DFT results

Li2SiO3 (space group Cmc21), on the r2SCAN structure by r2SCANh => calculated least direct gap 7.28 eV
CsCl-type thallous bromide, geometry: r2SCAN-rVV10 by GLLB-SC => calculated least direct gap 3.36 eV; vs observed: smallest direct gap = 3.02 eV (CsCl structure, 4.2 K, X6+ to X6-)
cubic perovskite caesium calcium chloride (space group Pm3̄m) by AM05 => calculated least direct gap 5.66 eV
orthorhombic cadmium monoantimonide (CdSb) (space group Pbca), geometry: r2SCAN-rVV10 by B3LYP => calculated least direct gap 0.99 eV
Ca2Ta2O7 (space group C2) by revPBE+D3 => calculated least direct gap 3.55 eV
orthorhombic calcium zirconium trioxide (space group Pnma) by r2SCAN+D4 => calculated least direct gap 4.60 eV
orthorhombic chromium(III) oxide chloride (CrOCl) (space group Pmmn) by B3LYP (remark: it relaxed far from the starting structure) => calculated least direct gap 3.71 eV; vs observed: band gap = 2.8 eV (bulk)
orthorhombic Cd₄P₂I₃ (space group Pbca), geometry: r2SCAN-rVV10 by r2SCAN0 => calculated least direct gap 3.32 eV